Simulation summary

- clean In2O3(111) surface of the bixbyite phase, reaction In* + 3 HCl(g) + 2 CH3CN(g) → In vacancy holding 3 H + InCl3(CH3CN)2(g) at a top In atom (originally bonded to 5 O), A = 1.78 nm² per surface cell: ωB97M-V//r²SCAN+rVV10 (remark: not checked against measurements) overall reaction energy per atom removed -2.76 eV
- MnCl2 in its bulk form (R-3m), etch reaction MnCl2(s) + 2 NH3(g) → MnCl2(NH3)2(g): rev-vdW-DF2//r²SCAN+rVV10 (remark: only r2SCAN+rVV10 has a lab check's verdict) overall reaction energy per atom removed 0.08 eV
- ScF3 in its bulk form (Pm-3m), etch reaction ScF3(s) + TMEDA(g) → ScF3(TMEDA)(g) (TMEDA = tetramethylethylenediamine): HSE06-D3(BJ)//r²SCAN+rVV10 (remark: only r2SCAN+rVV10 has a lab check's verdict) overall reaction energy per atom removed 1.44 eV
- alpha-AlF3 (01-12) slab with one surplus AlF3 formula unit on the surface, reaction Al* + 3 F* + 2 C2H6(g) → AlF(C2H5)2(g) + 2 HF(g) at the added Al atom (originally bonded to 5 F), A = 1.92 nm² per surface cell: HSE06-D3(BJ)//r²SCAN+rVV10 (remark: r2SCAN+rVV10 missed its lab check on which materials etch) overall reaction energy per atom removed 6.94 eV
- fluorinated m-ZrO2(-111) with 18.0 F/nm², reaction Zr* + 4 F* + 3 Hacac(g) → Zr vacancy + ZrF(acac)3(g) + 3 HF(g) at a top Zr atom (originally bonded to already come out onto the surface, 6.4 Å from its site, and has 6 F), for a reconstructed variant of the surface, lateral cell area 1.33 nm²: r²SCAN+rVV10 (remark: this method missed its lab check on which materials etch; the surface has many rebuilt forms, and lower ones may exist; the surface is metastable, as it has a lower form) overall reaction energy per atom removed 2.33 eV
- (-111) surface of β-ZrF4, reaction Zr* + 4 F* + 3 Hhfac(g) → Zr vacancy + ZrF(hfac)3(g) + 3 HF(g) at a top Zr atom (originally bonded to 6 F), A = 1.80 nm² per surface cell: RPBE//r²SCAN+rVV10 (remark: r2SCAN+rVV10 missed its lab check on which materials etch) overall reaction energy per atom removed 1.41 eV
- InF3 (01-12), reaction In* + 3 F* + 2 Sn(acac)2(g) → In vacancy + InF(acac)2(g) + 2 SnF(acac)(g) at a top In atom (originally bonded to 6 F), A = 1.17 nm² per surface cell: ωB97M-V//r²SCAN+rVV10 (remark: r2SCAN+rVV10 missed its lab check on which materials etch) overall reaction energy per atom removed 3.17 eV
- fluorinated hexagonal wurtzite (P6_3mc) ZnO(10-10) with 11.9 F/nm², reaction Zn* + 2 F* + 2 C2H6(g) → Zn vacancy + Zn(C2H5)2(g) + 2 HF(g) at a top Zn atom (originally bonded to 4 F and 1 O), A = 1.34 nm² per surface cell: r²SCAN+rVV10 (remark: this method missed its lab check on which materials etch; the surface is metastable, as it has a lower form) overall reaction energy per atom removed 4.79 eV
- chlorinated monoclinic HfO2(-111), with 9.2 Cl per nm², reaction Hf* + 4 Cl* + 2 CH4(g) → Hf vacancy + HfCl2(CH3)2(g) + 2 HCl(g) at a top Hf atom (originally bonded to 4 O and 3 Cl), 1.31 nm² cell: HSE06-D3(BJ)//r²SCAN+rVV10 (remark: r2SCAN+rVV10 missed its lab check on which materials etch; includes the strain of a crowded layer; may include a rearrangement of the surface) overall reaction energy per atom removed 6.08 eV
- β-ZrF4(100) with one additional formula unit of ZrF4, reaction Zr* + 4 F* + 2 Hacac(g) → ZrF2(acac)2(g) + 2 HF(g) at the added Zr atom (originally bonded to 6 F), A = 1.54 nm² per surface cell: ωB97M-V//r²SCAN+rVV10 (remark: r2SCAN+rVV10 missed its lab check on which materials etch) overall reaction energy per atom removed 1.44 eV
- fluorinated β-Ga2O3(010), with 11.6 F per nm², reaction Ga* + 3 F* + 2 CH4(g) → Ga vacancy + GaF(CH3)2(g) + 2 HF(g) at a top Ga atom (originally bonded to 3 F and 2 O), 1.37 nm² cell: ωB97M-V//r²SCAN+rVV10 (remark: r2SCAN+rVV10 missed its lab check on which materials etch; the surface is metastable, as it has a lower form) overall reaction energy per atom removed 6.39 eV
- fluorinated α-phase Al2O3(0001) with 10.2 F per square nanometre, reaction Al* + 3 F* + 3 HI(g) → Al vacancy + AlI3(g) + 3 HF(g) at a top Al atom (originally bonded to 3 F and 3 O), for a reconstructed variant of the surface, lateral cell area 1.37 nm²: HSE06-D3(BJ)//r²SCAN+rVV10 (remark: r2SCAN+rVV10 missed its lab check on which materials etch; the starting site has a lower form; the surface has many rebuilt forms, and lower ones may exist) overall reaction energy per atom removed 5.10 eV
- NiCl2 (10-14), reaction Ni* + 2 Cl* + 2 THF(g) → Ni vacancy + NiCl2(THF)2(g) at a top Ni atom (originally bonded to 5 Cl), A = 1.44 nm² per surface cell: HSE06-D3(BJ)//r²SCAN+rVV10 (remark: not checked against measurements) overall reaction energy per atom removed 1.44 eV
- Co(0001) (one adatom), reaction Co* + 2 HCl(g) + TMEDA(g) → CoCl2(TMEDA)(g) + H2(g) (TMEDA = tetramethylethylenediamine) at the added Co atom (originally bonded to 3 Co), A = 1.31 nm² per surface cell: rev-vdW-DF2//r²SCAN+rVV10 (remark: not checked against measurements) overall reaction energy per atom removed -1.67 eV
- Mo(110) (one adatom), reaction Mo* + 6 CO(g) → Mo(CO)6(g) at the added Mo atom (originally bonded to 4 Mo), A = 1.75 nm² per surface cell: r²SCAN+rVV10 (remark: not checked against measurements) overall reaction energy per atom removed -6.19 eV
- amorphous-phase HfF4, reaction Hf* + 4 F* + 4 HBr(g) → Hf vacancy + HfBr4(g) + 4 HF(g) at a top Hf atom (originally bonded to 6 F), A = 1.39 nm² per surface cell: HSE06-D3(BJ)//r²SCAN+rVV10 (remark: r2SCAN+rVV10 missed its lab check on which materials etch; one site of one small amorphous model) overall reaction energy per atom removed 3.13 eV